Task: estimate the LAK on r2SCAN geometries result for an O atom (bonded to 1 Ga and 2 Zn at 1.80 to 1.93 Å) (the lower in coupling of 2 such) in amorphous Ga-Zn oxide (Ga:Zn = 1:1) (defect-free, quenched sample 1) (remark: such values missed their lab check; a learned potential made the glass).
Answer: C_Q(¹⁷O) 4.33 MHz

Task: estimate the PBEsol result for titanium substituting for aluminum in L12 scandium trialuminide (Pm$\bar{3}$m) (remark: a doubtful electronic state; not checked against measurements).
Answer: change in defect formation energy at -1.5% volumetric strain under hydrostatic deformation 46 meV, change in defect formation energy at +1.5% volumetric strain under hydrostatic deformation -45 meV, strain-induced change in formation energy for the most favourable defect orientation, (001) biaxial strain of -2% 21 meV, strain-induced change in formation energy for the most favourable defect orientation, (001) biaxial strain of +2% -136 meV, change in defect formation energy at -1% strain under uniaxial stress along [100], most favorable orientation 4 meV and change in defect formation energy at +1% strain under uniaxial stress along [100], most favorable orientation -46 meV

Task: estimate the HSE06 on r2SCAN+rVV10 geometries result for a slab model of the tetragonal ZrO$_2$ (110) surface (P42/nmc, free-standing, 6 cation layers) (O exchanged for NH on both surfaces at 1 per 26 Å² each, indexed to lattice parameters 3.6, 3.6 and 5.2 Å) (remark: not checked against measurements; it may have no barrier to the lower form; sensitive to the arrangement of H; only metastable).
Answer: absolute difference in E$_{vac}$ between the top and bottom surfaces 0.01 eV and ionization potential change ΔI compared with the bare slab (bulk valence band top to vacuum level, both faces averaged) -0.98 eV

Task: estimate the r²SCAN result for decohesion between adjacent (110) planes in tetragonal TiO$_2$ (titanium(IV) oxide) (P4$_2$/mnm) (rutile form, two oxygen-terminated surfaces, layer spacing at the cut 0.71 Å before cleavage) (remark: on a k-mesh that may miss the band edges).
Answer: calculated bandgap at a rigid opening displacement of 1.4 Å 1.72 eV, calculated bandgap at a rigid opening displacement of 1.9 Å 1.60 eV, calculated bandgap at a rigid opening displacement of 2.6 Å 1.54 eV and calculated bandgap at a rigid opening displacement of 3.6 Å 1.52 eV

Task: estimate the r2SCAN+rVV10 result for the reaction O-H* + HfCl4 → O-HfCl3* + HCl at a full inhibitor layer of (dimethylamino)trimethylsilane (bound by SiMe3(NMe2) + H* → SiC3H9* + C2H7N; 3.9 per nm²) on OH-terminated amorphous Ta$_2$O$_5$ (4.7 OH nm⁻²) (1.27 nm² surface unit cell) (remark: an unconfirmed saddle; one patch of a glass that a learned potential made; the slab has a lower form).
Answer: r‡(H–Cl) for the reacting atoms 1.39 Å, r‡(Hf–O) for the reacting atoms 2.25 Å, r‡(O–H) for the reacting atoms 1.45 Å and r‡(Hf–Cl) for the reacting atoms 2.72 Å

Q: What does HSE06 give for hydrogen at an interstitial site paired with silicon substituting for hafnium in monoclinic hafnium dioxide (P2$_1$/c) (charge 0, spin 1/2, about C1 symmetry, nucleus: O with 1 Si at 1.67 Å and 2 Hf at 2.13 to 2.18 Å, 1.67 Å from the atom with the most spin) (remark: this charge is never the stable one)?
A: The isotropic ¹⁷O hyperfine constant A$_{iso}$ is -56.7 MHz, the anisotropic part b of the ¹⁷O hyperfine interaction (A∥ = a$_{iso}$ + 2b) is -13.0 MHz, the ¹⁷O quadrupolar coupling constant C$_Q$ is -3.03 MHz, the quadrupole asymmetry parameter is 0.65, the local spin population from Voronoi analysis is 0.074 electrons and the s-orbital spin population in the atom's PAW sphere is 0.007 electrons.

Q: What does RPBE//r2SCAN+rVV10 give for the reaction Al* + F* + Sn(acac)2(g) → Al(acac)* + SnF(acac)(g) at a top Al atom (originally bonded to 2 O and 2 F) on amorphous Al$_2$O$_3$ with 7.2×10¹⁴ F atoms/cm² (surface unit cell of 1.11 nm²) (remark: not checked against measurements; one patch of a glass that a learned potential made; the surface is metastable, as it has a lower form)?
A: The reaction energy of ligand uptake is -0.37 eV.

Q: What does RPBE ΔSCF on r2SCAN+rVV10 geometries give for a Cl atom (in Cl4Mo; bonded to Mo, and to 3 Co of the surface) of reacted MoCl5 (split into Cl4Mo (on Co) and Cl (on Co)) on bare Co(0001) (coverage 1.19 per nm²) (remark: not checked against measurements; other products may be lower)?
A: The ΔBE(Cl 2p3/2) vs. Cl bonded to H in HCl(g) (adsorbate-free surface work function Φ added) is -3.63 eV.

Task: estimate the harmonic transition-state theory on optB88-vdW//rev-vdW-DF2 result for N-N bond scission in adsorbed N$_2$ to give 2 N* on Ir(211) (remark: the same calculation in rev-vdW-DF2 missed its lab check on barriers; a much lower path may exist).
Answer: log10 k$_f$(200 °C) in s⁻¹ -5.3, log10 k$_f$(300 °C) in s⁻¹ -2.4, log10 k$_f$(400 °C) in s⁻¹ -0.3, log10 of the backward rate constant in site⁻¹ s⁻¹ at 300 °C and unit coverages -3.7 and log₁₀ of the surface reaction probability per collision from the gas phase at 300 °C -9.7

Task: estimate the RPBE ΔSCF on r2SCAN+rVV10 geometries result for a surface Rh atom (bonded to H and 9 Rh, and to C of the adsorbate; 0.2 Å above the adsorbate-free surface's top heavy atom) beside reacted HCOOH (split into CHO2 (on Rh) and H (on Rh)) on pristine rhodium (111) substrate (surface coverage 1.01 nm⁻²) (remark: other products may be lower).
Answer: Rh 3d5/2 BE (vs. E$_F$, one-point calibration to experiment) 307.32 eV and ΔBE(Rh 3d5/2) vs. the substrate peak 0.10 eV

Task: estimate the DD-r2SCAN result for Se on Si's site in zinc-blende SiGe (F-43m) (an ordered alloy, net spin 1 μB at charge +1 and 0 μB at charge 0) (remark: such values missed their lab check).
Answer: E$_{rel}$ (q = +1, from the q = 0 geometry) 0.03 eV, Huang–Rhys factor in charge state +1, starting from the geometry of charge state 0 0.94, effective mode energy in charge state +1, one-dimensional +1/0 configuration coordinate 28 meV, E$_{rel}$ (q = 0, from the q = +1 geometry) 0.03 eV, Huang–Rhys factor in charge state 0, starting from the geometry of charge state +1 0.93 and effective mode energy in charge state 0, one-dimensional +1/0 configuration coordinate 28 meV

Q: What does HSE06 give for lanthanum substituting for aluminum in monoclinic ScAl$_7$N$_8$ (Cm) (ordered-alloy cell, site 2a, N coordination number 4, mean interatomic distance to these N atoms 1.91 Å) (remark: less sure for a partly filled d or f shell; the host's gap may be too narrow)?
A: The (+/0) charge transition level above the VBM is 0.55 eV and the (+/0) charge transition level below the CBM is 4.83 eV.

Q: What does LAK on r2SCAN geometries give for an H atom (neighbours Zn at 1.66 Å (which has 3 O), In at 2.18 Å (5 O); nearest O at 2.35 and 2.47 Å) with the most spin in its sphere at interstitial H (charge 0; as H on metal; nearest metals Zn at 1.7 Å, In at 2.2 Å, Zn at 2.3 Å, Zn at 2.7 Å and In at 3.2 Å) in amorphous In-Zn oxide (In:Zn = 1:2) (remark: a learned potential made the glass; the structure isn't a minimum in HSE06; this form is never the stable one in HSE06)?
A: The s-orbital spin population in the atom's PAW sphere is 0.193 electrons.

Task: estimate the r2SCAN+rVV10 result for polar orthorhombic (Pca21) HfO2 with Ca on 6.25% of the cation sites and Mo on 6.25% of the cation sites (stress-free, one quasi-random Hf28Ca2Mo2O64 cell, uniform polarization reversal with the polar and spacer layers swapping roles) (remark: this method missed its lab check; another path to the same state is lower; real films switch at far lower fields).
Answer: E$_c$,int from the path's maximum slope, forward direction 10.7 MV/cm and intrinsic coercive field from max. dE/dP along the path, backward switching 11.7 MV/cm

Q: What does PBEsol on r2SCAN+rVV10 geometries give for perovskite LaAlO3 ((111) film at +2% biaxial strain, space group R-3c, pseudocubic axes a ≤ b ≤ c) (remark: this method missed its lab check)?
A: The optical relative permittivity parallel to a is 4.79, the clamped-ion permittivity along the b axis is 4.79 and the ε$_∞$ (E ∥ c) is 4.79.

Task: estimate the r2SCAN-D4//ωB97X-D3(BJ) result for the loss of O⁻ from RuO$_2$I$_2$ on gas-phase electron attachment to leave neutral RuOI$_2$ (remark: not checked against measurements; a ground state's spin is unsure).
Answer: 0 K thermochemical limit for the reaction 3.05 eV